Simulation summary

Within SevenNet-l3i5 (machine-learned potential), Cr3Si-type triniobium aluminide is found to have a volume of 17.7 Å^3/atom.
a BaCaNi4Ge2(11-20) slab [P-6m2, #187] (4.1 Å film) was studied in PBEsol, where its surface energy σ equals 1.23 J m⁻².
A P dopant on a Bi site in MgBi2O6 [P4_2/mnm, #136] (1 in 8) was studied in PET-OMat-S (machine-learned potential), where its ΔE_sub equals -2.31 eV.
A neutral vacant In site (next to 3 Ag, 6 In, 1 Ni and 1 Pd) in PdNi2Ag3In9 [P3m1, #156] (45-atom cell, from the pure elements) was studied in BEEF-vdW (remark: doubtful: it includes the strain energy of another functional's geometry), where its E_f equals 0.36 eV.
Within HSE06+D3(BJ), a neutral vacant Br site in ZrBr2I2 [P-1, #2] (30-atom cell) is found to have a computed widest DOS gap near the Fermi level E_F of 1.386 eV, a computed electronic gap between occupied and empty levels of 1.362 eV, a total magnetic moment per cell of 1 μ_B and a maximum spin magnetic moment on a single atom of 0.346 μ_B.
Within MACE-MPA-0 (machine-learned potential), Ti4C3O [Pm-3m, #221] is found to have a volume of 10.0 Å^3/atom.
Ir substituting for Se (site 2 of 2) in GaSe [P-6m2] (25% Ir) was studied in r²SCAN+D3(BJ), where its lattice parameter a equals 3.660 Å, its unit-cell parameter c equals 15.28 Å, its avg. dopant–NN distance (3 neighbors) equals 2.444 Å and its relative change in mean atomic volume equals -9.604 %.
a HfNb2Si2(100) slab [P4/mbm, #127] (3.4 Å film) was studied in LDA (remark: doubtful: it includes the strain energy of another functional's geometry), where its surface energy σ equals 2.97 J m⁻².
A P dopant on a Ge site (next to 1 Ge, 1 Si and 2 Sn) in ordered Sn0.3Ge0.3Si0.4 [Cm, #8] (1 in 9) was studied in HSE06, where its computed widest DOS gap near the Fermi level E_F equals 0.648 eV and its computed electronic gap between occupied and empty levels equals 0.000 eV.
Within N12, a neutral Al-on-Nb antisite defect in TiNbCo5Al [Pmm2, #25] (32-atom cell) is found to have a near-Fermi-level density of states (DOS, window half-width ≈ 0.4 eV) of 0.945 states/eV per atom, a degree of spin polarisation around E_F of -13.59 %, a total magnetic moment per cell of 2.55 μ_B and a maximum spin magnetic moment on a single atom of 0.438 μ_B.
a BaPt3(11-20) slab [R-3m, #166] (4.5 Å film) was studied in r²SCAN+SOC (remark: doubtful: the gap is so narrow that the bands may be crossed or inverted), where its computed smallest valence-to-conduction band gap at the same k-point equals 0.127 eV.
NaCa2NTe [C2/m, #12] was studied in HSE06 (remark: doubtful: a label or description may not fit the structure that was computed), where its lattice parameter a equals 6.830 Å and its cell parameter along the b axis equals 6.828 Å.